Calculated properties

a-In–Ga–Zn–O with cation ratio In:Ga:Zn = 1:1:4, Zn atom (bonded to 5 O; to 4 O without the defect; 2.98 Å from the defect) at interstitial H (charge -1; as a hydroxyl; nearest metals Ga at 2.4 Å, Zn at 2.5 Å, Zn at 2.6 Å, Ga at 2.8 Å and Ga at 3.0 Å)
functional: r2SCAN meta-GGA
remark: such values missed their lab check; a learned potential made the glass; it may ionize in a larger cell; metals trap two of the electrons, and in HSE06 such forms are almost never as stable as charge +1
⁶⁷Zn NMR quadrupolar coupling parameter C_Q: -24.5 MHz
quadrupole asymmetry parameter η: 0.20

anatase (titanium dioxide), rhodium on the titanium site
functional: r2SCAN meta-GGA
remark: the spin is unsure
local magnetic moment on the Rh atom in charge state +2, within its PAW sphere: 1.40 Bohr magnetons
local magnetic moment on the Rh atom in charge state +1, within its PAW sphere: 1.09 Bohr magnetons
local magnetic moment on the Rh atom in charge state 0, within its PAW sphere: 0.64 Bohr magnetons

rhombohedral antimony telluride (R-3m), germanium on the tellurium site, 6c site, 3-fold coordinated by antimony, average site–Sb distance 3.00 Å
functional: DD-RSH-CAM
remark: a further charge may be stable; this method missed its lab check
highest stable defect charge state: 0.00 e
lowest stable charge state: -2 e

reaction Rh(EtCp)(cod)* → Rh(cod)* + (EtCp)* on Rh(211), cod: 1,5-cyclooctadiene
functional: optB88-vdW//rev-vdW-DF2
remark: the same calculation in rev-vdW-DF2 missed its lab check; the barrier may be far too high, as the path may not begin at the reactant's lowest pose
reaction barrier measured from the adsorbed reactant: 0.47 eV
energy of the activated complex relative to the reactant in the gas phase: -2.70 eV

the gas-phase dissociation InMe3(NHMe2)⁺ → InMe3⁺ + HNMe2
functional: ωB97M-V//ωB97X-D3(BJ)
remark: not checked against measurements
dissociation energy D_0: 1.46 eV

hydroxylated β-Ga2O3(010), with 5.8 terminal OH and 5.8 bridging OH per nm², band of the Ga-O stretch of OH bonded to Ga (the 3rd highest in wavenumber of 3 such; 2 modes per cell), 1.4 nm² cell
functional: DFT (PBEsol)
mean length of the bonds involved in the stretch: 1.927 angstrom

CrB-type vanadium monoboride (Cmcm)
functional: RPBE
remark: not checked against measurements
total Fermi surface area, summed over both spins: 23.0 Å⁻²
average Fermi velocity: 4.32 ×10⁵ m/s
electronic density of states at the Fermi energy, N(E_F): 0.320 states/(eV atom)

the gas-phase reaction Ga(tBu)3 + H2O → Ga(tBu)2(OH) + isobutane
functional: ωB97M-V//PBE0-D3(BJ)
remark: not checked against measurements; the barrier from the reactants' complex may be much higher
apparent enthalpy barrier of the single step at 298 K, relative to infinitely separated reactants: 39.5 kJ mol⁻¹
one-step free-energy barrier at T = 298 K and p = 1 bar, measured from the isolated reactants: 86 kJ mol⁻¹
one-step free-energy barrier at T = 500 K and p = 1 bar, measured from the isolated reactants: 117 kJ mol⁻¹
one-step free-energy barrier at T = 700 K and p = 1 bar, measured from the isolated reactants: 148 kJ mol⁻¹

surface reaction H₂(ads) + Cl(ads) → HCl(ads) + H(ads) on Si-terminated IrSi(011) (b < a < c setting)
functional: harmonic transition-state theory on RPBE//rev-vdW-DF2
200 °C forward rate constant per site at unit coverages, log10(k/s⁻¹): -0.8
300 °C forward rate constant per site at unit coverages, log10(k/s⁻¹): 1.0
400 °C forward rate constant per site at unit coverages, log10(k/s⁻¹): 2.2
base-10 logarithm of the per-site reverse rate constant in s⁻¹ at 300 °C and unit coverages: 10.2

Si₀.₅Ge₀.₅(100)-(2×1) precovered with 1 ML Cl (one per dimer atom), after adsorptive uptake of 13.1 O/nm², reaction O(g) → O(surface), A = 1.23 nm² per surface cell
functional: HSE06//r2SCAN+rVV10
remark: r2SCAN+rVV10 missed its lab check on metals; a rebuilt layer, which a real surface needn't reach; one random arrangement of the alloy
average reaction energy from zero to this coverage: -6.39 eV

Si(111) with one H on each top Si atom, etch step (*Si)SiF3 + H2O(g) → *SiH + SiF3(OH)(g) (H2O breaking the last Si-Si back bond; once the site has reacted with 2 HF), A = 1.15 nm² per surface cell
functional: transition-state theory on RPBE//r2SCAN+rVV10
remark: r2SCAN+rVV10 missed its lab check on barriers; a lower path may exist
log10 of the reaction rate per free site (s⁻¹) from the gas at 1 Torr and 25 °C: -27.6
log10 of the reaction rate per free site (s⁻¹) from the gas at 1 Torr and 250 °C: -14.7
log10 of the reaction rate per free site (s⁻¹) from the gas at 1 Torr and 600 °C: -7.8

isolated slab with 5 metal-atom layers built from bulk P42/nmc HfO₂ in the (110) orientation, 3.6 x 3.6 x 5.2 Å reference cell for hkl, uncovered surfaces, symmetry kept fixed
functional: r2SCAN+rVV10
remark: not checked against measurements; keeps its phase only while its symmetry is held
surface energy per unit area (mean of both faces): 2.4 J/m2
energy difference E − E_m (m: bulk monoclinic P21/c phase): 897.9 meV per cation
ΔE above the lowest-energy configuration found for the same film: 244 meV per cation
magnitude of the vacuum-level step across the film: 0.00 eV

Cu₃Al (Pmmn), hop of a host Cu atom into an adjacent Cu vacancy, 2.56 Å hop between equivalent Cu(4e) sites, fractional vector (0, 0.5, 0), a < b
functional: PBEsol + a wind-force scattering model
remark: the same calculation in r2SCAN missed its lab check
electron-wind coefficient K = Z*_wind ρ for current along the jump (negative for a push along the electron flow): -119 uOhm cm

α-titanium, titanium vacancy paired with indium at a substitutional site, in the most stable geometry along its diffusion pathway
functional: r2SCAN meta-GGA
remark: a rival form or path lies close; the same calculation in PBEsol missed its lab check
algebraically smallest eigenvalue of P_ij, the elastic dipole tensor (positive if the crystal expands): -2.8 eV
intermediate eigenvalue of the elastic dipole tensor (positive for lattice expansion): -1.1 eV
elastic dipole tensor, max. principal value (> 0 for expansion): -0.3 eV

a 5-atom Rh cluster on monolayer MoSe2, lowest flat-lying form
functional: r2SCAN+rVV10
remark: the flat form isn't level
minimum Rh–Rh distance within the cluster: 2.47 angstrom
min. distance to a surface selenium atom: 2.29 angstrom
Bader net charge on the supported cluster (positive = electron-deficient): 0.11 e
m_s of the cluster (Hirshfeld, net): 2.8 Bohr magnetons
cluster–support adhesion energy, E_adh (gas-phase cluster fixed in the adsorbed geometry as reference, positive for binding): 6.27 eV

ruthenium (P6₃/mmc), Re_Ru at a basal <a>-type edge dislocation, dislocation with 1/3⟨11-20⟩ Burgers vector on the (0001) slip plane, line parallel to ⟨1-100⟩, supercell length 9.3 Å per defect along the line
functional: DFT (PBEsol)
nearest-neighbor distance of Re at the dislocation core: 2.58 angstrom
Löwdin charge on Re at the dislocation core: 0.25 e
distance r from the core center, most stable site: 4.1 angstrom
excess Voronoi volume of the lowest-energy site, evaluated in the undecorated dislocation core: 3.9 %

indium gallium oxide (amorphous, 1 In per 1 Ga), H atom (neighbours In at 1.87 Å (which has 5 O), In at 2.33 Å (6 O); nearest O at 2.65 and 2.71 Å) at interstitial H (charge -1; as H on metal; nearest metals In at 1.9 Å, In at 2.3 Å, In at 2.7 Å, In at 3.2 Å and Ga at 3.4 Å)
functional: HSE06 on r2SCAN geometries
remark: such values missed their lab check, which had only other elements; a learned potential made the glass; usually not the lowest form at this charge
nuclear quadrupole coupling constant C_Q of ²H: 0.042 MHz
quadrupole asymmetry parameter η: 0.29

polar orthorhombic Hf₀.₅Zr₀.₅O₂ with C substituting for 3.12% of the cations, at zero stress, single quasirandom Zr₁₆Hf₁₅CO₆₄ supercell without domain walls, tensor axes: 1 long axis, 3 along P (P = 0 in fluorite)
functional: DFT (PBEsol)
remark: not checked against measurements
piezoelectric stress constant e33: -1.09 C/m2
piezoelectric stress constant e31: -1.37 C/m2
piezoelectric stress constant e32: -1.36 C/m2
piezoelectric stress constant e15: -0.23 C/m2
piezoelectric stress constant e24: 0.59 C/m2

amorphous InGaZnO4 of low density (5.24 g/cm³), In atom (bonded to 5 O; 2.60 Å from the defect) at an O vacancy holding two H (charge 0; as two H on metals; the missing O was bonded to 2 Ga and 2 Zn; nearest metals Ga at 1.8 Å, Zn at 2.1 Å, Ga at 2.7 Å, Zn at 2.7 Å and Zn at 3.6 Å)
functional: HSE06 on r2SCAN geometries
remark: such values missed their lab check, which had only other elements; a learned potential made the glass; includes a lasting rearrangement of the glass; the sign means little, as η is near 1
¹¹⁵In quadrupole coupling C_Q (eQV_zz/h): 249 MHz

intact N₂ molecule in the interstitial space of amorphous In–Ga–Zn oxide (In/Ga/Zn = 1/1/2), vs. gas-phase N₂, Fermi level set to the CB edge
functional: HISS
remark: a learned potential made the glass; not checked against measurements; without dispersion
site-to-site standard deviation of the formation energy E_f in the 0 charge state (sites beside voids): 0.48 eV

aqueous-phase hydrolysis of the Si-Ge linkage by water in the SiH₂F-GeH₃ cluster representing SiGe, associative route in pure H₂O, 3 explicit waters in addition to the reactants
functional: r2SCAN-D4/SMD//B3LYP-D4
remark: this method missed its lab check; the change with temperature is unreliable; ωB97M-V's barriers for Ge and SiGe are far above those from measured etch rates
common logarithm of the transition-state theory (TST) rate per bond per second in pure water at 80 °C: 2.0
common logarithm of the transition-state theory (TST) rate per bond per second in pure water at 160 °C: 2.7

glassy Al₂O₃, reaction Al-O + NH3 → Al-NH2 + H-O of one molecule with one Al-O bond, one scissile bond of 1.88 Å selected for a low-lying transition state, with 5 O around the target Al and 3 Al around the leaving O, whose other bonds are at 94° and 131° to it
functional: r2SCAN on r2SCAN+rVV10 geometries
remark: not checked against measurements; a learned potential made the glass; other bonds change too; the search is unsure in glasses with a metal
energy of the unreacted molecule adjacent to the bond vs. the isolated molecule and guest-free glass: -0.53 eV

magnesium oxide, sodium on the magnesium site, lowest-energy structure taken separately for each charge
functional: HSE06 hybrid DFT
remark: the supercell may bias an open shell's anisotropy; not checked against measurements
defect level E(0/-1) − E_v, hydrostatic strain with ΔV/V₀ = -1.5%: 0.274 eV
defect level E(0/-1) − E_v, hydrostatic strain with ΔV/V₀ = +1.5%: 0.280 eV
charge transition level ε(0/-1) relative to the VBM at -2% biaxial strain in the (001) plane, most favorable defect orientation: 0.215 eV
charge transition level ε(0/-1) relative to the VBM at +2% biaxial strain in the (001) plane, most favorable defect orientation: 0.264 eV
(0/-1) charge transition level above the VBM at -1% strain under uniaxial stress along [110], most favorable defect orientation: 0.270 eV
(0/-1) charge transition level above the VBM at +1% strain under uniaxial stress along [110], most favorable defect orientation: 0.256 eV

P21/c ZrO₂ co-doped with 3.12% La on the cation sublattice and 1.56% F on the anion sublattice, fully relaxed, single Zr₃₁LaO₆₃F SQS
functional: HSE06 hybrid DFT
mean static dielectric constant at fixed strain: 19.6
lowest eigenvalue of the clamped static dielectric tensor: 16.8
intermediate principal value of the clamped static dielectric tensor: 20.0
maximum principal static dielectric constant, strain-clamped: 22.0